DFT results

r2SCAN predicts that an In atom (bonded to 6 O; 3.72 Å from the defect) at an O vacancy (charge +2; the missing O was bonded to 3 In and 1 Ga; nearest metals In at 2.4 Å, Ga at 2.5 Å, In at 2.5 Å, In at 2.6 Å and Ga at 3.3 Å) in amorphous ternary oxide containing indium and gallium in a mole ratio of 2 to 1 (remark: such values missed their lab check, which had only other elements; a learned potential made the glass; includes a lasting rearrangement of the glass) has a C_Q(¹¹⁵In) of 267 MHz and an asymmetry ηQ of the quadrupole coupling tensor of 0.28. r²SCAN with semicore states gives an In atom (bonded to 6 O at 2.08 to 2.29 Å) in amorphous ternary oxide containing indium and zinc in a mole ratio of 5 to 1 (defect-free, quenched sample 6) (remark: such values missed their lab check, which had only other elements; a learned potential made the glass) a C_Q(¹¹⁵In) of -237 MHz. LAK on r²SCAN geometries gives an In atom (bonded to 5 O; 2.48 Å from the defect) at an O vacancy (charge 0; the missing O was bonded to 1 In, 1 Ga and 1 Zn; nearest metals Zn at 1.5 Å, Ga at 1.7 Å, In at 2.5 Å, In at 3.1 Å and Ga at 3.4 Å) in non-crystalline In–Ga–Zn oxide with [In]:[Ga]:[Zn] = 3:2:1 (remark: such values missed their lab check, which had only other elements; a learned potential made the glass) a C_Q(¹¹⁵In) of 201 MHz. LAK on r²SCAN geometries predicts that an In atom (bonded to 6 O at 2.10 to 2.20 Å) in amorphous In-Ga-Zn oxide (In:Ga:Zn = 4:1:1) (defect-free, quenched sample 5) (remark: such values missed their lab check, which had only other elements; a learned potential made the glass) has a C_Q(¹¹⁵In) of 113 MHz. HSE06 on r²SCAN geometries gives an In atom (bonded to 6 O; 3.66 Å from the defect) at interstitial H (charge -1; as a hydroxyl; nearest metals Zn at 2.5 Å, In at 2.5 Å, Zn at 2.5 Å, In at 2.9 Å and Zn at 3.1 Å) in amorphous In-Zn oxide (In:Zn = 2:1) (remark: such values missed their lab check, which had only other elements; a learned potential made the glass; it may ionize in a larger cell; metals trap two of the electrons, and in HSE06 such forms are almost never as stable as charge +1) a C_Q(¹¹⁵In) of 189 MHz. LAK on r²SCAN geometries gives an In atom (bonded to 5 O and 1 H; to 5 O without the defect; 2.31 Å from the defect) at an O vacancy holding two H (charge 0; as two H on metals; the missing O was bonded to 2 In and 1 Ga; nearest metals In at 1.8 Å, In at 2.1 Å, Ga at 2.9 Å, In at 3.2 Å and In at 3.5 Å) in non-crystalline In–Ga–Zn oxide with [In]:[Ga]:[Zn] = 10:1:1 (remark: such values missed their lab check, which had only other elements; a learned potential made the glass) a C_Q(¹¹⁵In) of -188 MHz. LAK on r²SCAN geometries predicts that an In atom (bonded to 6 O; to 5 O without the defect; 2.04 Å from the defect) at an O vacancy with one H 4.2 Å away (charge +1; as H on metal; the missing O was bonded to 3 In and 1 Zn; the metals nearest to the vacant site are In at 2.0 Å, In at 2.3 Å, In at 2.5 Å, Zn at 2.6 Å and Zn at 2.6 Å) in amorphous ternary oxide containing indium and zinc in a mole ratio of 1 to 1 (remark: such values missed their lab check, which had only other elements; a learned potential made the glass) has a C_Q(¹¹⁵In) of -153 MHz. LAK on r²SCAN geometries gives an In atom (bonded to 5 O; 3.98 Å from the defect) at interstitial H (charge +1; as a hydroxyl; nearest metals In at 2.5 Å, In at 2.7 Å, In at 2.9 Å, In at 3.0 Å and In at 3.1 Å) in amorphous In-Ga oxide (In:Ga = 3:1) (remark: such values missed their lab check, which had only other elements; a learned potential made the glass; the sign means little, as η is near 1) a C_Q(¹¹⁵In) of -178 MHz. r2SCAN gives an In atom (bonded to 6 O; 3.57 Å from the defect) at an O vacancy holding two H (charge 0; as two H on metals; the missing O was bonded to 3 In and 1 Ga; nearest metals Ga at 1.9 Å, In at 2.3 Å, In at 2.4 Å, In at 2.8 Å and Zn at 3.3 Å) in low-density a-InGaZnO4 model with ρ = 5.53 g·cm⁻³ (remark: such values missed their lab check, which had only other elements; a learned potential made the glass; includes a lasting rearrangement of the glass) a C_Q(¹¹⁵In) of 98 MHz and an asymmetry ηQ of the quadrupole coupling tensor of 0.79. r²SCAN with semicore states predicts that an In atom (bonded to 5 O at 2.09 to 2.32 Å) in amorphous In-Ga-Zn oxide (In:Ga:Zn = 2:1:3) (defect-free, quenched sample 3) (remark: such values missed their lab check, which had only other elements; a learned potential made the glass) has a C_Q(¹¹⁵In) of -184 MHz. r²SCAN with semicore states gives an In atom (bonded to 5 O at 2.11 to 2.26 Å) in non-crystalline In–Ga–Zn oxide with [In]:[Ga]:[Zn] = 3:1:1 (defect-free, quenched sample 6) (remark: such values missed their lab check, which had only other elements; a learned potential made the glass) a C_Q(¹¹⁵In) of 370 MHz. LAK on r²SCAN geometries predicts that an In atom (bonded to 5 O at 2.12 to 2.18 Å) (the higher in coupling of 2 such) in amorphous In2O3 (defect-free, quenched sample 7) (remark: such values missed their lab check, which had only other elements; a learned potential made the glass) has a C_Q(¹¹⁵In) of 378 MHz. r2SCAN predicts that an In atom (bonded to 5 O; 3.33 Å from the defect) at an O vacancy (charge 0; the missing O was bonded to 1 In and 2 Ga; nearest metals In at 1.3 Å, Ga at 1.8 Å, Ga at 2.4 Å, In at 3.3 Å and Zn at 3.5 Å) in non-crystalline In–Ga–Zn oxide with [In]:[Ga]:[Zn] = 2:3:1 (remark: such values missed their lab check, which had only other elements; a learned potential made the glass; the sign means little, as η is near 1) has a C_Q(¹¹⁵In) of 190 MHz and an asymmetry ηQ of the quadrupole coupling tensor of 0.93. HSE06 on r²SCAN geometries gives an In atom (bonded to 6 O; 3.26 Å from the defect) at interstitial H (charge -1; as H on metal; nearest metals Zn at 1.7 Å, Zn at 1.7 Å, Ga at 2.6 Å, Ga at 3.1 Å and In at 3.3 Å) in non-crystalline In–Ga–Zn oxide with [In]:[Ga]:[Zn] = 1:4:1 (remark: such values missed their lab check, which had only other elements; a learned potential made the glass; usually not the lowest form at this charge) a C_Q(¹¹⁵In) of -142 MHz. LAK on r²SCAN geometries predicts that an In atom (bonded to 5 O; 3.23 Å from the defect) at interstitial H (charge -1; as H on metal; nearest metals Zn at 1.6 Å, Zn at 1.8 Å, Ga at 2.5 Å, Zn at 3.1 Å and In at 3.2 Å) in non-crystalline In–Ga–Zn oxide with [In]:[Ga]:[Zn] = 1:3:6 (remark: such values missed their lab check, which had only other elements; a learned potential made the glass; usually not the lowest form at this charge) has a C_Q(¹¹⁵In) of 213 MHz. r2SCAN gives an In atom (bonded to 4 O; to 5 O without the defect; 2.42 Å from the defect) at an O vacancy holding two H (charge +2; as one H on metal and a hydroxyl; the missing O was bonded to 2 In and 1 Ga; nearest metals Ga at 1.8 Å, In at 2.3 Å, In at 2.4 Å, Zn at 3.4 Å and Zn at 3.7 Å) in amorphous In-Ga-Zn oxide (In:Ga:Zn = 5:1:6) (remark: such values missed their lab check, which had only other elements; a learned potential made the glass) a C_Q(¹¹⁵In) of -274 MHz and an asymmetry ηQ of the quadrupole coupling tensor of 0.18. LAK on r²SCAN geometries predicts that an In atom (bonded to 7 O; 2.66 Å from the defect) at interstitial H (charge +1; as a hydroxyl; nearest metals Ga at 2.4 Å, Ga at 2.5 Å, In at 2.6 Å, In at 2.6 Å and In at 2.7 Å) in amorphous ternary oxide containing indium and gallium in a mole ratio of 1 to 1 (remark: such values missed their lab check, which had only other elements; a learned potential made the glass; the sign means little, as η is near 1) has a C_Q(¹¹⁵In) of -96 MHz.